Simulation summary

[r2SCAN] Mg4SSe2Te (R3m, No. 160): lowest zone-center optical phonon frequency (negative if imaginary) = 36.25 cm^-1